Calculated properties

Q: What does r2SCAN+rVV10 give for the reaction Zr(SCH3)2* + CH3SH(g) → Zr(SCH3)3* + H* (on O) at a top Zr atom (originally bonded to 6 O) on clean monoclinic ZrO2(-111) surface (1.33 nm² slab cell) (remark: not checked against measurements; a state may be metastable)?
A: The ligand-uptake reaction energy is 0.14 eV.